{"compound": "gas-phase dissociation Si(iPr)F3⁻ → SiF3 + iPr⁻", "method": "ωB97M-V//ωB97X-D3(BJ)", "remark": "not checked against measurements; the ion is at best metastable; a dipole-bound anion wouldn't show in this basis", "dissociation energy at 0 K [eV]": 3.47}
{"compound": "the gas-phase dissociation IrI2⁺ → IrI + I⁺", "method": "ωB97M-V//ωB97X-D3(BJ)", "remark": "not checked against measurements; includes a large, rough spin-orbit shift; a ground state's spin is unsure", "dissociation energy at 0 K [eV]": 3.77}